compound  symmetry  theory  bulk modulus [GPa]
BaCa2(AsO4)2  R-3  r2SCAN  88
Mn5SiB2  I4/mcm, No. 140  r2SCAN  164
BiSb3Se6  P21/m, No. 11  r2SCAN+rVV10  30
Sr3LaFe2Ta2O12  P1  r2SCAN  166
Y5AgTe4  I4/m, No. 87  r2SCAN  61
ThCuPO  P4/nmm, No. 129  r2SCAN+rVV10  150
LaCo2AsN  Cmcm, No. 63  r2SCAN  139
Li4Mo3O8  C2, No. 5  r2SCAN+U  76
LaCrO4Cl  P21/c, No. 14  r2SCAN+U  46
Cr5Si3  I4/mcm, No. 140  r2SCAN  139
Ti4N  C2/m  r2SCAN  151
Cu2Ta4O11  C2/c, No. 15  r2SCAN  195